Calculated properties

formula, case, method, remark, +1/0 trap level above the Si0.5Ge0.5 valence band edge [eV]
Ge vacancy with added 3 H near the interface of pseudomorphic Si0.5Ge0.5 on Si(001), 3.5 Å from interface 1 on the Si0.5Ge0.5 side, TASK, one site in one model; one charge is only metastable; the same calculation in HSE06 missed its lab check, -0.33
regular Si-Si bond with added 2 H near the interface of SiO2 on relaxed Si0.5Ge0.5(001), 0.7 Å from interface 2 on the Si0.5Ge0.5 side, hybrid DFT (HSE06), one site in one model; one charge is only metastable; this method missed its lab check, -2.32